thermal ALD of Mo on Mo(110) using CpMo(CO)2(η3-C3H5) followed by H2O2, doses: 10 Pa for 2 s then 100 Pa for 10 s, with 5 s purges; a mean-field microkinetic model on rev-vdW-DF2 (worse than guessing on published processes) (remark: this model missed its lab check; the precursor already loosens a ligand as it lands; the model has no sink for the precursor's carbon, so any that stays limits growth; saturation is unsure, as dense layers rebuild the surface; no growth of Mo, with solid MoO2 favoured; that may be false, as this functional puts deposition too far uphill); net Mo loading per cycle at T = 100 °C 0.00 atoms/nm²